First-principles data

Compound; Symmetry; System; Theory; Result
Zn2TeSe; R3m, #160; -; AMSET without the carriers' screening of phonons (r2SCAN's bands fitted to HSE06's, with spin-orbit coupling); "mobility of holes at 900 K by AMSET 21 cm²/(V s); peak power factor with holes at 900 K by AMSET 8.4 μW/(cm K²); Seebeck coefficient with 10¹⁹ holes per cm³ at 900 K by AMSET 360 μV/K; peak figure of merit with holes at 900 K for an assumed lattice 0.50; mobility of holes at 900 K by AMSET along the second-best axis 29 cm²/(V s); rate at which polar phonons scatter holes in the pure crystal at 900 K 164.5 per ps"
Na2PtC2; P-3m1, #164; -; AMSET without the carriers' screening of phonons (r2SCAN's bands fitted to HSE06's, with spin-orbit coupling); "mobility of holes at 900 K by AMSET 11 cm²/(V s); peak power factor with holes at 900 K by AMSET 42.2 μW/(cm K²); Seebeck coefficient with 10¹⁹ holes per cm³ at 900 K by AMSET 269 μV/K; peak figure of merit with holes at 900 K for an assumed lattice 1.68; mobility of holes at 900 K by AMSET along the second-best axis 0.0 cm²/(V s); rate at which polar phonons scatter holes in the pure crystal at 900 K 258.2 per ps"
MgCd3Se4; P-43m; -; AMSET without the carriers' screening of phonons (r2SCAN's bands fitted to HSE06's, with spin-orbit coupling); "mobility of holes at 900 K by AMSET 5 cm²/(V s); peak power factor with holes at 900 K by AMSET 11.5 μW/(cm K²); Seebeck coefficient with 10¹⁹ holes per cm³ at 900 K by AMSET 502 μV/K; peak figure of merit with holes at 900 K for an assumed lattice 0.63; mobility of holes at 900 K by AMSET along the second-best axis 5 cm²/(V s); rate at which polar phonons scatter holes in the pure crystal at 900 K 335.1 per ps"
AlSiCN; Pmn2_1, #31; temperature: 900, bands: hse06, carriers: holes, doping: 19; AMSET without the carriers' screening of phonons (r2SCAN's bands fitted to HSE06's, with spin-orbit coupling); "mobility of holes at 900 K by AMSET 11 cm²/(V s); mobility of holes at 900 K by AMSET along the second-best axis 10 cm²/(V s); share of polar phonons in the pure crystal's scattering of holes at 900 K 90 %; rate at which polar phonons scatter holes in the pure crystal at 900 K 170.2 per ps; mobility with 10¹⁹ holes per cm³ at 900 K by AMSET 8 cm²/(V s); conductivity with 10¹⁹ holes per cm³ at 900 K by AMSET 14 S/cm"